Calculated properties

Ti2NbN3 (Immm)
functional: optB88-vdW
E_form: -1.93 eV atom⁻¹